First-principles data

Within HSE06 ΔSCF on r2SCAN+rVV10 geometries, a C atom (in C3H7Cl2Si; bonded to 3 H and C) of reacted Si(nPr)Cl3 (split into C3H7Cl2Si (on Cu and O) and Cl (on Cu)) on clean Cu<sub>2</sub>O(111) slab (adsorption density 0.81 nm⁻²) (remark: not checked against measurements; another termination may be more stable; the surface is metastable, as it has a lower form; includes a rearrangement of the slab; other products may be lower) is found to have a core-level C 1s binding-energy shift (relative to C bonded to 3 H and C in gaseous Si(nPr)Cl3) of -1.00 eV.
A C atom (bonded to 3 H and Si; one of 3 alike) of intact adsorbed SiHMe3 on HfO<sub>2</sub>(-111) (monoclinic, clean surface) (adsorption density 0.76 nm⁻²) was studied in HSE06 ΔSCF on r2SCAN+rVV10 geometries (remark: not checked against measurements), where its core-level C 1s binding-energy shift (relative to C bonded to 3 H and Si in gaseous SiHMe3) equals -0.15 eV.
Within PBEsol ΔSCF on r2SCAN+rVV10 geometries, a C atom (bonded to 2 H and 2 C) of intact adsorbed (2,4-dimethylpentadienyl)(ethylcyclopentadienyl)ruthenium on pristine Mo(110) (adsorption density 0.89 nm⁻²) (remark: not checked against measurements; partly dissociated, with a bond stretched by over 18%) is found to have a core-level C 1s binding-energy shift (relative to C bonded to 2 H and 2 C in gaseous Ru(EtCp)(dmpd), after adding the adsorbate-free surface's work function) of -0.68 eV.
Within r2SCAN ΔSCF on r2SCAN+rVV10 geometries, a C atom (in C7H12NZr; bonded to 3 H and N; one of 2 alike) of the adsorbed product of the step O-Zr(C5H5)(NMe2)2* → O-ZrH(C5H5)(NMe2)* + MeN=CH2 (earlier: ZrCp(NMe2)3 binds at O-H and loses NMe2 as HNMe2) on hydroxylated (-111) face of monoclinic-phase ZrO<sub>2</sub> bearing 4.5 bridging OH groups per square nanometer (adsorption density 0.75 nm⁻²) (remark: not checked against measurements; the product may have lower forms) is found to have a shift in C 1s binding energy from that of C bonded to 3 H and N in tris(dimethylamido)cyclopentadienylzirconium vapour of -0.74 eV, an initial-state part of the C 1s shift (relative to C bonded to 3 H and N in gaseous ZrCp(NMe2)3) of 0.37 eV and a ΔBE_fs of C 1s referenced to C bonded to 3 H and N in gaseous ZrCp(NMe2)3 of -1.11 eV.
Within RPBE ΔSCF on r2SCAN+rVV10 geometries, a C atom (in C3H9Si; bonded to 3 H and Si; one of 3 alike) of the adsorbed product of the step SiMe3(NMe2) → SiMe3* + NMe2* on pristine Cu(110) (adsorption density 0.93 nm⁻²) (remark: not checked against measurements; the product may have lower forms) is found to have a core-level C 1s binding-energy shift (relative to C bonded to 3 H and Si in gaseous SiMe3(NMe2), after adding the adsorbate-free surface's work function) of -1.60 eV.
A C atom (in C13H17HfO4; bonded to H, O and 2 C) of the adsorbed product of the step O-Hf(MeCp)2(OMe)* + O3 → O-Hf(MeCp)(OMe)(MeCpO3)* (earlier: Hf(MeCp)2Me(OMe) binds at O-H and loses Me as CH4) on hydroxylated α-cristobalite SiO<sub>2</sub>(101) (single silanols, 4.9 OH/nm²) (adsorption density 0.61 nm⁻²) was studied in HSE06 ΔSCF on r2SCAN+rVV10 geometries (remark: not checked against measurements; the product may have lower forms), where its core-level C 1s binding-energy shift (relative to C bonded to H, 2 C and Hf in gaseous Hf(MeCp)2Me(OMe), a mean over 4 such atoms) equals 2.08 eV.
A C atom (bonded to 2 H and 2 C) of intact adsorbed CpH on O-precovered Ru(0001) (0.25 ML, hcp sites, 2×2) (adsorption density 0.99 nm⁻²) was studied in PBEsol ΔSCF on r2SCAN+rVV10 geometries (remark: not checked against measurements; a bond of the surface opens), where its core-level C 1s binding-energy shift (relative to C bonded to 2 H and 2 C in gaseous CpH, after adding the adsorbate-free surface's work function) equals -1.40 eV.
Within r2SCAN ΔSCF on r2SCAN+rVV10 geometries, a C atom (in C5H7O; bonded to 2 C and O, and to 2 Ti of the surface) of reacted acetylacetone (enol) (split into C5H7O (on Ti), O (on Ti) and H (on Ti)) on pristine Ti(0001) (adsorption density 0.84 nm⁻²) (remark: not checked against measurements; other products may be lower) is found to have a core-level C 1s binding-energy shift (relative to C bonded to O and 2 C in gaseous Hacac, 1.31, 1.38 and 1.49 Å from its heavy neighbours, after adding the adsorbate-free surface's work function) of -2.82 eV, an initial-state part of the C 1s shift (relative to C bonded to O and 2 C in gaseous Hacac, 1.31, 1.38 and 1.49 Å from its heavy neighbours, after adding the adsorbate-free surface's work function) of 0.33 eV and a final-state (screening) part of the C 1s shift (relative to C bonded to O and 2 C in gaseous Hacac, 1.31, 1.38 and 1.49 Å from its heavy neighbours, after adding the adsorbate-free surface's work function) of -3.15 eV.
A C atom (in C6H18AlN3; bonded to 3 H and N; C-N 1.49 Å; one of 2 alike) of reacted Al(NMe2)3 (turned into C6H18AlClN3 (with Cl from the slab, on Si)) on chlorine-passivated Si(100)-2×1 surface with a single Cl on every dimer atom (adsorption density 0.85 nm⁻²) was studied in HSE06 ΔSCF on r2SCAN+rVV10 geometries (remark: not checked against measurements; other products may be lower), where its shift in carbon 1s binding energy from that of C bonded to 3 H and N in vapor-phase tris(dimethylamino)aluminum (TDMAA) equals -0.51 eV.
Within r2SCAN ΔSCF on r2SCAN+rVV10 geometries, a C atom (in C9H24N3Zr; bonded to 3 H and N; one of 3 alike) of the adsorbed product of the step O-H* + Zr(NEtMe)4 → O-Zr(NEtMe)3* + HNEtMe on hydroxylated hexagonal La2O3(0001), with 10.0 OH per nm² (coverage 0.83 per nm²) (remark: not checked against measurements; one of several forms of this termination; the surface is metastable, as it has a lower form; the product may have lower forms; a little less sure, as it converged slowly) is found to have a C 1s BE shift relative to the average over 4 C atoms with 3 H and one N neighbor in free Zr(NEtMe)4 molecules of -1.47 eV and a final-state (screening) part of the C 1s shift (relative to C bonded to 3 H and N in gaseous Zr(NEtMe)4, a mean over 4 such atoms) of -0.80 eV.
Within PBEsol ΔSCF on r2SCAN+rVV10 geometries, a C atom (in C3H8O2Ti; bonded to H, O and 2 C) of the adsorbed product of the step (O)2Ti(OiPr)2* + H2O → (O)2Ti(OH)(OiPr)* + iPrOH (earlier: Ti(OiPr)4 binds at O-H and loses OiPr as iPrOH, then the grafted group loses OiPr as iPrOH to another O-H) on surface-hydroxylated anatase TiO<sub>2</sub>(001) (4.7 OH_t/nm²) (adsorption density 0.78 nm⁻²) (remark: not checked against measurements; the real surface's full reconstruction is left out; the product may have lower forms) is found to have a core-level C 1s binding-energy shift (relative to C bonded to H, O and 2 C in gaseous Ti(OiPr)4) of -0.17 eV.
Within PBEsol ΔSCF on r2SCAN+rVV10 geometries, a C atom (in C4H12GaN2; bonded to 3 H and N; C-N 1.44 Å; one of 2 alike) of the adsorbed product of the step O-H* + Ga(NMe2)3 → O-Ga(NMe2)2* + HNMe2 on hydroxylated wurtzite ZnO(0001) surface with 5.6 OH per nm² in bridge sites (adsorption density 0.92 nm⁻²) (remark: not checked against measurements; the slab has an unscreened polarization field; the product may have lower forms) is found to have a core-level C 1s binding-energy shift (relative to C bonded to 3 H and N in gaseous Ga(NMe2)3) of -2.49 eV.
A C atom (in C2H6Ga; bonded to 3 H and Ga; one of 2 alike) of reacted GaMe3 (split into C2H6Ga (on As) and CH3 (on Ga)) on bare In0.5Ga0.5As(110) (coverage 0.69 per nm²) was studied in r2SCAN ΔSCF on r2SCAN+rVV10 geometries (remark: not checked against measurements; the alloy is an ordered stand-in; other products may be lower), where its chemical shift ΔE<sub>b</sub> of the C 1s core level relative to C with 3 H and one Ga as bonded neighbours in an isolated Ga(CH3)3 molecule equals -0.88 eV, its ΔE<sub>IS</sub>(C 1s) vs. C bonded to 3 H and Ga in gaseous GaMe3 equals 1.01 eV and its C 1s CLS final-state contribution (ref. C bonded to 3 H and Ga, gaseous TMGa) equals -1.89 eV.
A C atom (bonded to H and 2 C, and to Ta of the surface) of intact adsorbed pyridine on pristine Ta(110) (adsorption density 0.81 nm⁻²) was studied in r2SCAN ΔSCF on r2SCAN+rVV10 geometries (remark: not checked against measurements), where its core-level C 1s binding-energy shift (relative to C bonded to H and 2 C in gaseous pyridine, 1.39 and 1.39 Å from its heavy neighbours, after adding the adsorbate-free surface's work function) equals -1.27 eV, its initial-state part of the C 1s shift (relative to C bonded to H and 2 C in gaseous pyridine, 1.39 and 1.39 Å from its heavy neighbours, after adding the adsorbate-free surface's work function) equals 1.93 eV and its final-state (screening) part of the C 1s shift (relative to C bonded to H and 2 C in gaseous pyridine, 1.39 and 1.39 Å from its heavy neighbours, after adding the adsorbate-free surface's work function) equals -3.20 eV.
Within PBEsol ΔSCF on r2SCAN+rVV10 geometries, a C atom (bonded to H, 2 C and Hf, and to Ti of the surface) of intact adsorbed HfCp(NMe2)3 on clean (001)-oriented C54 TiSi<sub>2</sub> surface (adsorption density 0.64 nm⁻²) (remark: not checked against measurements; the thin slab distorts; the surface is metastable, as it has a lower form; partly dissociated, with a bond stretched by over 18%; at best metastable, as a reacted form is lower) is found to have a core-level C 1s binding-energy shift (relative to C bonded to H, 2 C and Hf in gaseous HfCp(NMe2)3, after adding the adsorbate-free surface's work function) of -1.62 eV.
Within r2SCAN ΔSCF on r2SCAN+rVV10 geometries, a C atom (bonded to 3 H and Si; C-Si 1.86 Å; one of 5 alike) of intact adsorbed SiMe3(NHSiMe3) on pristine surface of amorphous InGaZnO<sub>4</sub> (adsorption density 0.86 nm⁻²) (remark: not checked against measurements; one small patch, and a learned potential made the glass; a bond of the surface opens) is found to have a core-level C 1s binding-energy shift (relative to C bonded to 3 H and Si in gaseous SiMe3(NHSiMe3)) of 0.36 eV.